Formula & Symmetry & Case & Method & Remark & Result \\
\hline
amorphous-phase In$_2$O$_3$ & - & O atom (bonded to 3 In; 3.34 Å from the defect) at an O vacancy (charge +2; the missing O was bonded to 4 In; nearest metals In at 2.1 Å, In at 2.3 Å, In at 2.6 Å, In at 2.7 Å and In at 3.3 Å) & HSE06 on r²SCAN geometries & such values missed their lab check; a learned potential made the glass & quadrupole coupling C_Q of ¹⁷O 4.35 MHz \\
Ru (elemental ruthenium) & P6$_3$/mmc, #194 & Mn randomly substituted for Ru, 12.0 per 100 lattice sites, begun with parallel moments & GGA-PBEsol & some moments ended antiparallel, which may not be the lowest order & mean size of an atom's magnetic moment 0.03 μB; largest size of an atom's magnetic moment 0.54 μB \\
free-standing ($\bar{1}$11) slab of monoclinic (P21/c) Hf$_{0.5}$Zr$_{0.5}$O$_2$ with 6 cation layers & - & Hf and Zr in alternate planes, with 2 H2O taken up on each face, doped with 1 Ti for Hf per 44 Å² cell, dopants in the middle layers & one-shot HSE06 on r²SCAN+rVV10 orbitals and geometries & not checked against measurements; sensitive to the arrangement of H; the k-mesh can miss a band edge & ionisation energy (face with the higher vacuum level before doping) 7.34 eV; ionisation energy (face with the lower vacuum level before doping) 7.19 eV; electron affinity (face with the higher vacuum level before doping) 2.24 eV; electron affinity (face with the lower vacuum level before doping) 2.09 eV; calculated band gap (counting any surface states) 5.1 eV \\
the reaction Co(tmeda)Cl2* → Co(tmeda)Cl* + Cl* on Si-terminated CoSi2(111) & - & tmeda: tetramethylethylenediamine & RPBE//rev-vdW-DF2 & this method puts whole depositions too far uphill & reaction energy (each species adsorbed separately) -0.42 eV \\
α-cristobalite SiO2(101) with 4.9 single silanols per nm² & - & C atom (in a molecule with no bond to the surface; bonded to 3 C and Ru; one of 3 alike) of intact adsorbed (2,4-dimethylpentadienyl)(ethylcyclopentadienyl)ruthenium, coverage 0.61 per nm² & PBEsol ΔSCF on r²SCAN+rVV10 geometries & not checked against measurements & core-level C 1s binding-energy shift (relative to C bonded to 3 C and Ru in gaseous Ru(EtCp)(dmpd), a mean over 3 such atoms) 0.19 eV \\
(110)-oriented tantalum with a clean surface & - & etch step CF4(g) → CF (on 3 Ta) + 3 F (each on 3 Ta) (CF4 breaking its C-F bond), 1.23 nm² cell & r²SCAN+rVV10 & not checked against measurements & adsorption energy before reaction (negative if bound) -0.17 eV; reaction energy (from the separated reactants to the product) -7.67 eV \\
amorphous In-Ga-Zn oxide (In:Ga:Zn = 10:1:1) & - & O atom (bonded to 4 In at 2.14 to 2.31 Å), defect-free, quenched sample 5 & LAK on r²SCAN geometries & such values missed their lab check; a learned potential made the glass & quadrupole coupling C_Q of ¹⁷O 2.68 MHz \\
ordered Hf$_{0.5}$Zr$_{0.5}$O$_2$ & Pc, #7 & $\mathrm{La_{Hf}}$-$\mathrm{Ta_{Hf}}$ associate, polar orthorhombic phase, Hf and Zr in alternate (001) planes, charge +1, spin 1/2, about C1 symmetry, nucleus: Zr with 7 O at 2.01 to 2.33 Å, 2.1 Å from the atom with the most spin & PBEsol on HSE06 geometries & a lower, rearranged state exists & quadrupole coupling eQVzz/h of ⁹¹Zr -18.8 MHz; net spin on the atom (in its Voronoi cell) -0.007 electrons \\
the reaction Si3H8* → SiH3SiHSiH3* + H* on Ni/Si-terminated NiSi(111) precovered with 1.9 (Cp) per nm² & - & 1.54 nm² cell & harmonic transition-state theory on RPBE//rev-vdW-DF2 & the saddle has no imaginary mode on a rigid slab; getting through the layer probably has a higher barrier & log10 of the backward rate constant in s⁻¹ (300 °C, per site at unit coverages) -1.5; log10 of the reaction probability per collision from the gas (300 °C, if the layer doesn't block it) -10.2 \\
SiH$_2$I$_2$* dissociation to SiH$_2$I* and I* on N(CH$_3$)$_2$-precovered (3.7 nm⁻²), Si-terminated C54-TiSi$_2$(111) & - & 1.36 nm² cell & rev-vdW-DF2 & this method missed its lab check on clean surfaces' barriers; it may split as it lands; the layer rearranges into a higher form than its reference, and a lower one may exist & activation barrier from the adsorbed reactant 0.63 eV \\
amorphous Ga-Zn oxide (Ga:Zn = 2:1) & - & O atom (bonded to 2 Ga and 1 Zn at 1.78 to 2.02 Å), defect-free, quenched sample 7 & r²SCAN with semicore states & such values missed their lab check; a learned potential made the glass & quadrupole coupling C_Q of ¹⁷O 5.71 MHz \\
4H-carborundum & - & $\mathrm{B_{C}}$-$\mathrm{S_{C}}$ associate, 4H polytype, charge 0, spin 1/2, on the hexagonal site of C and the quasi-cubic site of C, about C1 symmetry, nucleus: S with 4 Si at 2.16 to 2.28 Å, part of the defect, 2.28 Å from the atom with the most spin & HSE & probably depends on the cell's size; the isotropic part lacks core polarization & isotropic ³³S hyperfine coupling a 51.7 MHz; axial ³³S hyperfine coupling b (A∥ = a + 2b) 1.67 MHz \\
InMe3 adsorbed on bare Au(111) & - & coverage 0.86 per nm², reacted: split into InC2H6 (on Au) and CH3 (on Au), 1 In-C bond opened & rev-vdW-DF2 & the same calculation in r2SCAN+rVV10 missed its lab check; the real surface's reconstruction is left out; other products may be lower & reactive adsorption energy from the gas (negative if exothermic) -1.32 eV \\
uncovered (110) face of tungsten & - & band of the Mo-C stretch of C bonded to Mo and O (mixed with the skeletal bend at C bonded to Mo and O; 2 modes per cell) at the reacting site after the step Mo(CO)6 → Mo(CO)5* + CO*, 1.1 nm² cell & rev-vdW-DF2 & the product may have lower forms & mean length of the stretching bonds 2.053 Å \\
a bilayer of ZrSSe (Se-Zr-S from the bottom) on HfSe2 in AbC AbC stacking & - & sites lettered from the bottom, anions in capitals, strained to a common lattice & DFT-LDA & not checked against measurements; rough, as the gap is nearly or fully closed & interlayer spacing between the facing atomic planes 2.823 Å; electrostatic potential step (vacuum above minus below) 2.9 mV; interlayer shear mode of rigid layers 20.7 cm-1; interlayer breathing mode of rigid layers 37.5 cm-1 \\
a-In–Ga–Zn–O with cation ratio In:Ga:Zn = 2:1:3 & - & O atom (bonded to 2 In and 1 Ga; 2.89 Å from the defect) at interstitial H (charge -1; as H on metal; nearest metals Zn at 1.6 Å, In at 1.9 Å, Zn at 2.4 Å, Zn at 2.5 Å and Ga at 2.9 Å) & r²SCAN & not checked against measurements; a learned potential made the glass; usually not the lowest form at this charge; without the cell's charged background, about 0.2 eV higher per unit of positive charge; with the core hole its sign may differ & initial-state O 1s binding-energy shift (relative to its element's mean in the defect-free film) -0.27 eV; initial-state O 1s binding-energy shift (relative to the same atom without the defect) 0.00 eV \\